Task: estimate the HSE06 hybrid DFT result for the (100) surface of K2Mg(CO3)2·4H2O in P21/c (ending in H over O, from the bulk band edges).
Answer: electron affinity -0.1 eV

Task: estimate the HSE06 hybrid DFT result for the (11-20) surface of CsNiI3 in P63/mmc (ending in I over CsNiI, from the bulk band edges).
Answer: electron affinity 3.7 eV

Q: What does r²SCAN+rVV10 give for the monoclinic C2H6CdO6 (100) surface in P21/c, monoclinic (terminated by H over O and H, from the bulk band edges)?
A: The electron affinity is 1.4 eV.

Q: What does HSE06 hybrid DFT give for the tetragonal SnGa4Ba4Se12 (001) surface in P-421c, tetragonal (terminated by 2 Se over 2 Se, from the bulk band edges)?
A: The electron affinity is 3.8 eV.

Task: estimate the r2SCAN meta-GGA result for the (10-12) surface of VSe in P63/mmc (ending in Se over 2 V, from the bulk band edges).
Answer: electron affinity 3.1 eV

Q: What does r²SCAN+rVV10 give for the (11-20) surface of In7S10 in R32 (ending in S over 2 S, from the bulk band edges)?
A: The electron affinity is 4.3 eV.

Task: estimate the r2SCAN meta-GGA result for the tetragonal SnZnAg2S4 (001) surface in I-42m, tetragonal (terminated by half a layer of Ag over 2 S, from the bulk band edges).
Answer: electron affinity 4.5 eV

Task: estimate the r²SCAN+rVV10 result for the monoclinic ordered CuInTe1.5S0.5 (001) surface in C2, monoclinic (terminated by half a layer of Te over Cu, from the bulk band edges).
Answer: electron affinity 4.6 eV

Q: What does HSE06 hybrid DFT give for the (11-20) surface of CaIn2SnO6 in R3 (ending in O over O, O and CaIn2Sn, from the bulk band edges)?
A: The electron affinity is 4.3 eV.

Q: What does r²SCAN+rVV10 give for a (10-11)-oriented surface of antarcticite (CaCl2·6H2O) (terminated by H over HO (out of HO2), H, H, O and H, from the bulk band edges)?
A: The electron affinity is 1.4 eV.

Task: estimate the r2SCAN meta-GGA result for the (100) surface of Yb2MgS4 in Fd-3m (ending in half a plane of Mg over Yb2S4, from the bulk band edges).
Answer: electron affinity 5.7 eV

Task: estimate the HSE06 hybrid DFT result for the monoclinic RhCuSr3O6 (001) surface in C2/c, monoclinic (terminated by Sr over O, from the bulk band edges).
Answer: electron affinity 3.0 eV